[DD-PBE0 on HSE06 geometries] wurtzite AlN in P63mc, B on Al's site next to interstitial N, charge +2, spin 1/2, about Cs symmetry, nucleus: Al with 4 N at 1.85 to 2.09 Å, 2.98 Å from the atom with the most spin, mean of 2 alike: aluminum-27 nuclear quadrupole coupling eQV_zz/h = 13.2 MHz, Voronoi atomic spin population ρ = 0.021 electrons